Computed values

Formula; System; Method; Remark; Result
amorphous GaZnO_x (Ga/Zn = 5/1); "Ga atom (bonded to 6 O; 2.85 Å from the defect) at interstitial H (charge -1; as a hydroxyl; nearest metals Ga at 2.4 Å, Ga at 2.5 Å, Ga at 2.8 Å, Ga at 3.0 Å and Ga at 3.2 Å)"; r2SCAN; "such values missed their lab check; a learned potential made the glass; metals trap two of the electrons; includes a lasting rearrangement of the glass"; "⁷¹Ga quadrupolar coupling constant C_Q -14.0 MHz; EFG asymmetry parameter η 0.41"
amorphous Ga-Zn oxide (Ga:Zn = 2:1); "O atom (of a hydroxyl; neighbours Ga at 1.91 Å (which has 5 O), Zn at 1.93 Å (4 O); H at 0.984 Å; 0.98 Å from the defect) at interstitial H (charge +1; as a hydroxyl; nearest metals Ga at 2.4 Å, Ga at 2.5 Å, Zn at 2.5 Å, Ga at 2.6 Å and Ga at 3.4 Å)"; r2SCAN with half a core hole; "such values missed their lab check; a learned potential made the glass; includes a lasting rearrangement of the glass"; "O K-edge absorption onset shift relative to the same atom without the defect 1.52 eV; shift in the center of gravity of the O K-edge absorption relative to the same atom without the defect 1.54 eV"